At the collision-limit rate theory on PBE0-D3(BJ)//ωB97X-D3(BJ) level, Al(NH$_2$)F$_2$ + NH$_3$ → Al(NH$_2$)$_2$F + HF (gas-phase protonolysis) (remark: the same calculation in ωB97M-V missed its lab check on rates; no saddle was found, and the real rate may be far lower; the pair may be trapped as a complex) shows a log10 of an upper bound on the rate constant in cm³ molecule⁻¹ s⁻¹ (100 °C, high-pressure limit) of -21.7, a log10 of an upper bound on the rate constant in cm³ molecule⁻¹ s⁻¹ (200 °C, high-pressure limit) of -19.0, a log10 of an upper bound on the rate constant in cm³ molecule⁻¹ s⁻¹ (300 °C, high-pressure limit) of -17.2 and a log10 of an upper bound on the rate constant in cm³ molecule⁻¹ s⁻¹ (400 °C, high-pressure limit) of -15.9.